Calculated properties

SnMoSe3Te [Pm] | rev-vdW-DF2 | near-Fermi-level density of states (DOS, window half-width ≈ 0.2 eV): 0.548 states/eV per atom
orthorhombic NaO₃ (sodium oxide) [Imm2, orthorhombic], (010) surface plane, 13.5 Å film | HSE03 | near-Fermi-level density of states (DOS, window half-width ≈ 0.2 eV): 0.259 states/eV per atom
MgIrRhAl [F-43m], (110) surface, 4.3 Å film | DFT (PBEsol) | near-Fermi-level density of states (DOS, window half-width ≈ 0.2 eV): 1.182 states/eV per atom
rhombohedral intermetallic CoCuSn₄ [R-3m, rhombohedral], (11-20) surface plane, 8.8 Å film | DFT (LDA) (remark: doubtful) | near-Fermi-level density of states (DOS, window half-width ≈ 0.2 eV): 0.429 states/eV per atom